DFT results

When NbZrW2C4 (P2/m, #10) (at the lattice parameters of HfZrW2C4) is calculated with HISS, the density of states within about 0.2 eV of the Fermi level is 0.273 states/eV per atom.
We ran MVS on Al5PAs4 (R-3m) (+1.2% uniaxial strain along [0001]) and found that its density of states within about 0.2 eV of the Fermi level is 0.250 states/eV per atom.
When TiV2C2 (Immm, #71) is calculated with r2SCAN, the density of states within about 0.2 eV of the Fermi level is 0.383 states/eV per atom.
When Hf4MnRh3 (P4/mmm) (+0.8% uniaxial strain along [110]) is calculated with HSE06, the density of states within about 0.2 eV of the Fermi level is 0.405 states/eV per atom, the energy relative to the unstrained cell is 0.706 meV/atom and the uniaxial stress, positive in tension is 1.566 GPa.
We ran r²SCAN+SOC on Au2Ag6Bi (Immm) (remark: doubtful) and found that its density of states within about 0.2 eV of the Fermi level is 0.252 states/eV per atom.
We ran mBEEF on V2W5 (C2/m, #12) and found that its density of states within about 0.2 eV of the Fermi level is 0.436 states/eV per atom.
When RuPtNiAl (F-43m) is calculated with PBEsol (remark: doubtful: the average over energy may be far from the value at the Fermi level itself, and can even change the other way), the density of states within about 0.2 eV of the Fermi level is 1.444 states/eV per atom.
We ran r2SCAN on NiAgPd2In2 (P3m1, #156) (under biaxial strain of +2% in the (11-20) plane, other dimensions fixed) and found that its density of states within about 0.2 eV of the Fermi level is 0.436 states/eV per atom and its mean in-plane stress, positive in tension is 5.261 GPa.
When Ag5CuO2Te (P4/mmm, #123) is calculated with r2SCAN (remark: doubtful: it relaxed to a cell whose proportions differ from the given one's by over 8%), the density of states within about 0.2 eV of the Fermi level is 0.088 states/eV per atom.
We ran rev-vdW-DF2 on Hf2WSe3Te3 (P3m1) and found that its density of states within about 0.2 eV of the Fermi level is 0.272 states/eV per atom.
We ran revTPSS on PtCu3Al6 (P3m1, #156) ((0001)-plane biaxial strain: +1.2%) and found that its density of states within about 0.2 eV of the Fermi level is 0.286 states/eV per atom.
We ran revTPSS on ordered Zr0.25Hf0.75N (Cmmm, #65) and found that its density of states within about 0.2 eV of the Fermi level is 0.294 states/eV per atom.